Computed values

| formula | space group | method | result |
|---|---|---|---|
| C1 Ge2 Sn1 Zr2 | P3m1 | rev-vdW-DF2 | density 5.843 g/cm³; mean distance to the nearest neighbour 2.443 Å; lattice constant a 3.307 Å; lattice constant c 13.75 Å; mean distance from the Zr site to its first shell of neighbours 2.537 Å |
| Co2 Fe2 Ni7 Ti1 | P4̄m2 | LDA | density of states within about 0.4 eV of the Fermi level 0.935 states/eV per atom; spin polarisation near the Fermi level -32.08 %; largest spin moment on one atom 2.670 μB |